Computed values

Formula, Case, Theory, Mean length of the stretching bonds [Å]
α-cristobalite SiO2(101) with 4.9 single silanols per nm², "band of the O-H stretch of OH bonded to Ru and Si (one mode per cell) at the reacting site before the step O-Ru(C5H5)* + H2O → O-Ru(OH)* + CpH (earlier: RuCp2 binds at O-H and loses Cp as CpH), 1.6 nm² cell", rev-vdW-DF2, 0.974